According to transition-state theory on rev-vdW-DF2//r2SCAN+rVV10, the reaction [C5H7O2]* + Ru(tmm)(CO)3 → [C5H7O2]Ru(tmm)(CO)2* + CO (Ru(tmm)(CO)3 = tricarbonyl(trimethylenemethane)ruthenium) at a full inhibitor layer of acetylacetone (enol) (bound by Hacac → C5H7O2* + ½ H2; 2.5 per nm²), less one molecule per cell, on bare Ru(0001) surface (1.57 nm² cell, gas at 10 Pa) (remark: not checked against measurements; from a constrained structure, not a true saddle; other bonds change too; the top may be a constrained point on the way into the layer; with estimated vibrations) has a log10 of the site-normalized net reaction rate in s⁻¹ at 150 °C, with competing channels neglected of -4.1, a log10 of the site-normalized net reaction rate in s⁻¹ at 250 °C, with competing channels neglected of -3.5 and a log10 of the site-normalized net reaction rate in s⁻¹ at 350 °C, with competing channels neglected of -3.0. At the r2SCAN ΔSCF on r2SCAN+rVV10 geometries level, a surface O atom (bonded to 3 Al, and to In of the adsorbate; 1.8 Å below the adsorbate-free surface's top heavy atom) beside intact adsorbed InCl3 on amorphous Al₂O₃ surface at a coverage of 7.2 OH per nm² (coverage 0.90 per nm²) (remark: its lab check passed, but had no case like this; one small patch, and a learned potential made the glass; the surface is metastable, as it has a lower form; a bond of the surface opens) shows an O 1s core-level binding energy (CLBE, from the surface's pre-adsorption vacuum level, aligned to one measured peak) of 535.93 eV, a ΔEB(O 1s) relative to the substrate line of -0.10 eV, an O 1s CLS in the initial-state approximation, relative to the substrate peak of 0.07 eV and a final-state component of the O 1s CLS (referenced to the substrate line) of -0.17 eV.